DFT results

| Crystal | System | Functional | Remark | Vacuum level step across the film (positive-polarization side minus negative-polarization side) [eV] |
|---|---|---|---|---|
| freestanding HfO2 membrane with (101) faces and 8 cation layers, derived from the polar oIII polymorph (Pca2_1) | polar axis along c, N-for-O substitution on the positive face and H⁺ adsorption on the negative face, 1 of each per 36 Å² cell | LDA on r²SCAN+rVV10 geometries | not checked against measurements; sensitive to the arrangement of H | 0.69 |